Computed values

With B3LYP, we obtain for ordered Si0.75Ge0.25C (space group No. 215) (remark: doubtful: it includes the strain energy of another functional's geometry) a mixing energy relative to SiC and GeC in the F-43m structure of 7.462 meV per atom.